With HSE, we obtain for MgSc₂Au (P4/mmm, no. 123) an elastic modulus C13 of 49.04 GPa, an elastic modulus C33 of 90.61 GPa, an elastic modulus C44 of 57.78 GPa, a Hill-averaged Poisson ratio of 0.234, a longitudinal sound speed in the polycrystalline material of 4.670 km/s and an aggregate shear-wave velocity VS of 2.752 km/s.
With vdW-DF2, we obtain for CrTiSiC₃ (P3m1, no. 156) (keeping the WTiSiC₃ lattice) a density of states within about 0.2 eV of the Fermi energy of 0.291 states/eV per atom, a spin polarization ratio near the Fermi energy of 61.35 % and a maximum atom-resolved spin moment of 2.000 μB.
Calculations on Zn2Sc6O (Fm-3m) (on the lattice of Mg2Sc6O) with MACE-MPA-0 (machine-learned potential) (remark: without LO-TO splitting) yield a highest Γ-point phonon frequency of 291 cm-1.
With GGA-PBEsol, we obtain for AlGa2NO7 (Cm) a lowest q = 0 optical phonon frequency ν_opt (minus sign if imaginary) of -118.9 cm-1, an average high-frequency dielectric constant of 3.441 and a directionally averaged long-wavelength refractive index of 1.855.